First-principles data

* Li2PdH2 in I4/mmm, r2SCAN-relaxed structure: r2SCAN + spin-orbit coupling + Boltzmann transport with a constant mean free path (remark: the same calculation in r2SCAN missed its lab check; so anisotropic that a polycrystal's value can lie far from the mean) ordinary weak-field Hall coefficient at 295 K (negative if electron-like) (field along a) -5.48 ×10⁻¹⁰ m³/C, ordinary weak-field Hall coefficient at 295 K (negative if electron-like) (field along c) -7.04 ×10⁻¹⁰ m³/C, ordinary weak-field Hall coefficient at 295 K (negative if electron-like) (averaged over directions) -6.00 ×10⁻¹⁰ m³/C
* LaAl2Ge2 in P-3m1, r2SCAN-relaxed structure: PBEsol + Boltzmann transport with a constant mean free path (remark: the same calculation in r2SCAN missed its lab check; so anisotropic that a polycrystal's value can lie far from the mean) ordinary weak-field Hall coefficient at 295 K (negative if electron-like) (field along a) -7.00 ×10⁻¹⁰ m³/C, ordinary weak-field Hall coefficient at 295 K (negative if electron-like) (field along c) -1.99 ×10⁻¹⁰ m³/C, ordinary weak-field Hall coefficient at 295 K (negative if electron-like) (averaged over directions) -5.33 ×10⁻¹⁰ m³/C
* LaPdSn in P-62m, r2SCAN structure: LAK + Boltzmann transport with a constant mean free path (remark: the same calculation in r2SCAN missed its lab check; so anisotropic that a polycrystal's value can lie far from the mean) ordinary weak-field Hall coefficient at 295 K (negative if electron-like) (field along a) 6.21 ×10⁻¹⁰ m³/C, ordinary weak-field Hall coefficient at 295 K (negative if electron-like) (field along c) -46.1 ×10⁻¹⁰ m³/C, ordinary weak-field Hall coefficient at 295 K (negative if electron-like) (averaged over directions) -11.2 ×10⁻¹⁰ m³/C
* YTe2 in P4/nmm, r2SCAN-relaxed structure: PBEsol + Boltzmann transport with a constant mean free path (remark: the same calculation in r2SCAN missed its lab check; without dispersion, so weakly bound layers or chains may lie too far apart; may not be converged; so anisotropic that a polycrystal's value can lie far from the mean; numerically unsure, as it hardly conducts in one direction) ordinary weak-field Hall coefficient at 295 K (negative if electron-like) (field along a) -21.7 ×10⁻¹⁰ m³/C, ordinary weak-field Hall coefficient at 295 K (negative if electron-like) (field along c) -0.699 ×10⁻¹⁰ m³/C, ordinary weak-field Hall coefficient at 295 K (negative if electron-like) (averaged over directions) -14.7 ×10⁻¹⁰ m³/C
* Sr2Rh5B4 in Fmmm, relaxed using the r2SCAN functional, a the shortest axis and c the longest: LAK + Boltzmann transport with a constant mean free path (remark: the same calculation in r2SCAN missed its lab check) ordinary weak-field Hall coefficient at 295 K (negative if electron-like) (field along a) 2.30 ×10⁻¹⁰ m³/C, ordinary weak-field Hall coefficient at 295 K (negative if electron-like) (field along b) 6.37 ×10⁻¹⁰ m³/C, ordinary weak-field Hall coefficient at 295 K (negative if electron-like) (field along c) 5.71 ×10⁻¹⁰ m³/C, ordinary weak-field Hall coefficient at 295 K (negative if electron-like) (averaged over directions) 4.79 ×10⁻¹⁰ m³/C
* L12 Zr3Al, r2SCAN-relaxed structure: r2SCAN + spin-orbit coupling + Boltzmann transport with a constant relaxation time (remark: the same calculation in r2SCAN missed its lab check on Hall coefficients for a constant mean free path; the mean Hall coefficient's sign depends on the scattering that is assumed) ordinary weak-field Hall coefficient at 295 K (negative if electron-like) 2.07 ×10⁻¹⁰ m³/C
* TiReSi in P-62m, r2SCAN-relaxed structure: r2SCAN + Boltzmann transport with a constant relaxation time (remark: this method missed its lab check on Hall coefficients for a constant mean free path; so anisotropic that a polycrystal's value can lie far from the mean) ordinary weak-field Hall coefficient at 295 K (negative if electron-like) (field along a) 8.96 ×10⁻¹⁰ m³/C, ordinary weak-field Hall coefficient at 295 K (negative if electron-like) (field along c) 18.3 ×10⁻¹⁰ m³/C, ordinary weak-field Hall coefficient at 295 K (negative if electron-like) (averaged over directions) 12.1 ×10⁻¹⁰ m³/C
* Nb2CP in P63/mmc, r2SCAN structure: r2SCAN + spin-orbit coupling + Boltzmann transport with a constant relaxation time (remark: the same calculation in r2SCAN missed its lab check on Hall coefficients for a constant mean free path) ordinary weak-field Hall coefficient at 295 K (negative if electron-like) (field along a) -3.14 ×10⁻¹⁰ m³/C, ordinary weak-field Hall coefficient at 295 K (negative if electron-like) (field along c) -1.40 ×10⁻¹⁰ m³/C, ordinary weak-field Hall coefficient at 295 K (negative if electron-like) (averaged over directions) -2.56 ×10⁻¹⁰ m³/C
* Ni5Al3 in Cmmm, axes c < a < b: r2SCAN + Boltzmann transport with electron-phonon scattering (remark: this method missed its lab check on Hall coefficients for a constant mean free path) ordinary weak-field Hall coefficient at 295 K (negative if electron-like) (field along a) -1.34 ×10⁻¹⁰ m³/C, ordinary weak-field Hall coefficient at 295 K (negative if electron-like) (field along b) -3.07 ×10⁻¹⁰ m³/C, ordinary weak-field Hall coefficient at 295 K (negative if electron-like) (field along c) -0.377 ×10⁻¹⁰ m³/C, ordinary weak-field Hall coefficient at 295 K (negative if electron-like) (averaged over directions) -1.60 ×10⁻¹⁰ m³/C, phonon-limited Hall mobility at 295 K (from the means over directions) 13 cm²/(V s)
* Y5Pd2In4 in Pbam, r2SCAN structure, axes c < a < b: LAK + Boltzmann transport with a constant mean free path (remark: the same calculation in r2SCAN missed its lab check; a component's sign depends on the scattering that is assumed; so anisotropic that a polycrystal's value can lie far from the mean) ordinary weak-field Hall coefficient at 295 K (negative if electron-like) (field along a) -4.13 ×10⁻¹⁰ m³/C, ordinary weak-field Hall coefficient at 295 K (negative if electron-like) (field along b) 0.348 ×10⁻¹⁰ m³/C, ordinary weak-field Hall coefficient at 295 K (negative if electron-like) (field along c) -4.82 ×10⁻¹⁰ m³/C, ordinary weak-field Hall coefficient at 295 K (negative if electron-like) (averaged over directions) -2.87 ×10⁻¹⁰ m³/C
* InTe-II, r2SCAN-relaxed structure: LAK + Boltzmann transport with a constant mean free path (remark: the same calculation in r2SCAN missed its lab check; without dispersion, so weakly bound layers or chains may lie too far apart) ordinary weak-field Hall coefficient at 295 K (negative if electron-like) -3.69 ×10⁻¹⁰ m³/C
* SrCu in P63/mmc, r2SCAN-relaxed structure: HSE06 + Boltzmann transport with a constant relaxation time (remark: the same calculation in r2SCAN missed its lab check on Hall coefficients for a constant mean free path; without dispersion, so weakly bound layers or chains may lie too far apart) ordinary weak-field Hall coefficient at 295 K (negative if electron-like) (field along a) -3.11 ×10⁻¹⁰ m³/C, ordinary weak-field Hall coefficient at 295 K (negative if electron-like) (field along c) 3.16 ×10⁻¹⁰ m³/C, ordinary weak-field Hall coefficient at 295 K (negative if electron-like) (averaged over directions) -1.02 ×10⁻¹⁰ m³/C
* ZrCuSiP in P4/nmm: r2SCAN + Boltzmann transport with electron-phonon scattering (remark: this method missed its lab check on Hall coefficients for a constant mean free path; so anisotropic that a polycrystal's value can lie far from the mean) ordinary weak-field Hall coefficient at 295 K (negative if electron-like) (field along a) -8.68 ×10⁻¹⁰ m³/C, ordinary weak-field Hall coefficient at 295 K (negative if electron-like) (field along c) 3.90 ×10⁻¹⁰ m³/C, ordinary weak-field Hall coefficient at 295 K (negative if electron-like) (averaged over directions) -4.49 ×10⁻¹⁰ m³/C, phonon-limited Hall mobility at 295 K (from the means over directions) 29 cm²/(V s)
* niccolite (NiAs), r2SCAN-relaxed structure: r2SCAN + Boltzmann transport with a constant mean free path (remark: this method missed its lab check; the lattice has imaginary phonons at 295 K in one or more functionals; the mean Hall coefficient's sign depends on the scattering that is assumed; the bands' parts of the mean Hall coefficient nearly cancel, so unequal scattering could change even its sign) ordinary weak-field Hall coefficient at 295 K (negative if electron-like) (field along a) 0.136 ×10⁻¹⁰ m³/C, ordinary weak-field Hall coefficient at 295 K (negative if electron-like) (field along c) -1.38 ×10⁻¹⁰ m³/C, ordinary weak-field Hall coefficient at 295 K (negative if electron-like) (averaged over directions) -0.371 ×10⁻¹⁰ m³/C
* LaPdP in P63/mmc, r2SCAN-relaxed structure: PBEsol + Boltzmann transport with a constant relaxation time (remark: the same calculation in r2SCAN missed its lab check on Hall coefficients for a constant mean free path; the mean Hall coefficient's sign depends on the scattering that is assumed; so anisotropic that a polycrystal's value can lie far from the mean) ordinary weak-field Hall coefficient at 295 K (negative if electron-like) (field along a) 26.2 ×10⁻¹⁰ m³/C, ordinary weak-field Hall coefficient at 295 K (negative if electron-like) (field along c) 29.5 ×10⁻¹⁰ m³/C, ordinary weak-field Hall coefficient at 295 K (negative if electron-like) (averaged over directions) 27.3 ×10⁻¹⁰ m³/C
* CsCl-type RuSi in Pm-3m, r2SCAN-relaxed structure: PBEsol + Boltzmann transport with a constant mean free path (remark: the same calculation in r2SCAN missed its lab check; the mean Hall coefficient's sign depends on the scattering that is assumed) ordinary weak-field Hall coefficient at 295 K (negative if electron-like) -1.74 ×10⁻¹⁰ m³/C
* La2Ni2Zn in Immm, relaxed using the r2SCAN functional, a the shortest axis and c the longest: PBEsol + Boltzmann transport with a constant relaxation time (remark: the same calculation in r2SCAN missed its lab check on Hall coefficients for a constant mean free path; a component's sign depends on the scattering that is assumed) ordinary weak-field Hall coefficient at 295 K (negative if electron-like) (field along a) 2.78 ×10⁻¹⁰ m³/C, ordinary weak-field Hall coefficient at 295 K (negative if electron-like) (field along b) 3.38 ×10⁻¹⁰ m³/C, ordinary weak-field Hall coefficient at 295 K (negative if electron-like) (field along c) 4.08 ×10⁻¹⁰ m³/C, ordinary weak-field Hall coefficient at 295 K (negative if electron-like) (averaged over directions) 3.41 ×10⁻¹⁰ m³/C
* RbCu4Se3 in P4/mmm, r2SCAN-relaxed structure: PBEsol + Boltzmann transport with a constant mean free path (remark: the same calculation in r2SCAN missed its lab check; so anisotropic that a polycrystal's value can lie far from the mean) ordinary weak-field Hall coefficient at 295 K (negative if electron-like) (field along a) 15.2 ×10⁻¹⁰ m³/C, ordinary weak-field Hall coefficient at 295 K (negative if electron-like) (field along c) 6.69 ×10⁻¹⁰ m³/C, ordinary weak-field Hall coefficient at 295 K (negative if electron-like) (averaged over directions) 12.3 ×10⁻¹⁰ m³/C
* ZrRhP in Pnma, r2SCAN-relaxed structure, b < a < c: HSE06 + Boltzmann transport with a constant mean free path (remark: the same calculation in r2SCAN missed its lab check; its Fermi surface is small, so slight doping could change this greatly; this method found a gap on its coarse mesh, which may be false; the mean Hall coefficient's sign depends on the scattering that is assumed) ordinary weak-field Hall coefficient at 295 K (negative if electron-like) (field along a) 36.9 ×10⁻¹⁰ m³/C, ordinary weak-field Hall coefficient at 295 K (negative if electron-like) (field along b) -25.6 ×10⁻¹⁰ m³/C, ordinary weak-field Hall coefficient at 295 K (negative if electron-like) (field along c) 246 ×10⁻¹⁰ m³/C, ordinary weak-field Hall coefficient at 295 K (negative if electron-like) (averaged over directions) 85.9 ×10⁻¹⁰ m³/C
* NbReSi in P-62m, r2SCAN-relaxed structure: r2SCAN + Boltzmann transport with a constant relaxation time (remark: this method missed its lab check on Hall coefficients for a constant mean free path; so anisotropic that a polycrystal's value can lie far from the mean) ordinary weak-field Hall coefficient at 295 K (negative if electron-like) (field along a) -2.90 ×10⁻¹⁰ m³/C, ordinary weak-field Hall coefficient at 295 K (negative if electron-like) (field along c) -3.34 ×10⁻¹⁰ m³/C, ordinary weak-field Hall coefficient at 295 K (negative if electron-like) (averaged over directions) -3.05 ×10⁻¹⁰ m³/C
* Y3Ni6Al2 in Im-3m, r2SCAN structure: r2SCAN + Boltzmann transport with a constant mean free path (remark: this method missed its lab check; the mean Hall coefficient's sign depends on the scattering that is assumed) ordinary weak-field Hall coefficient at 295 K (negative if electron-like) 5.61 ×10⁻¹⁰ m³/C
* D024 TiPd3 in P63/mmc, r2SCAN-relaxed structure: r2SCAN + spin-orbit coupling + Boltzmann transport with a constant mean free path (remark: the same calculation in r2SCAN missed its lab check) ordinary weak-field Hall coefficient at 295 K (negative if electron-like) (field along a) 1.83 ×10⁻¹⁰ m³/C, ordinary weak-field Hall coefficient at 295 K (negative if electron-like) (field along c) 16.8 ×10⁻¹⁰ m³/C, ordinary weak-field Hall coefficient at 295 K (negative if electron-like) (averaged over directions) 6.81 ×10⁻¹⁰ m³/C
* anti-CdI2-type Ta2C, r2SCAN-relaxed structure: r2SCAN + Boltzmann transport with a constant mean free path (remark: this method missed its lab check) ordinary weak-field Hall coefficient at 295 K (negative if electron-like) (field along a) -14.4 ×10⁻¹⁰ m³/C, ordinary weak-field Hall coefficient at 295 K (negative if electron-like) (field along c) -11.8 ×10⁻¹⁰ m³/C, ordinary weak-field Hall coefficient at 295 K (negative if electron-like) (averaged over directions) -13.5 ×10⁻¹⁰ m³/C
* Fe3Al2Si4 in Cmcm, relaxed using the r2SCAN functional, a the shortest axis and b the longest: LAK + Boltzmann transport with a constant mean free path (remark: the same calculation in r2SCAN missed its lab check; so anisotropic that a polycrystal's value can lie far from the mean; numerically unsure, as it hardly conducts in one direction) ordinary weak-field Hall coefficient at 295 K (negative if electron-like) (field along a) 76.5 ×10⁻¹⁰ m³/C, ordinary weak-field Hall coefficient at 295 K (negative if electron-like) (field along b) 4.18 ×10⁻¹⁰ m³/C, ordinary weak-field Hall coefficient at 295 K (negative if electron-like) (field along c) 6.44 ×10⁻¹⁰ m³/C, ordinary weak-field Hall coefficient at 295 K (negative if electron-like) (averaged over directions) 29.1 ×10⁻¹⁰ m³/C